DFT results

* baddeleyite-type hafnium oxide, As replacing O, O site type: 4 × Hf at mean 2.20 Å, spin polarization 0 μB at q = +3 and 1 μB at q = +2, metastable minimum used for q = +2: hybrid DFT (HSE06) (remark: it has rearranged away from the named sites; one charge is never the lowest (negative U); such barriers missed their lab check, and real ones can be far lower) electron capture barrier from Marcus theory (initial charge state +3) 0.01 eV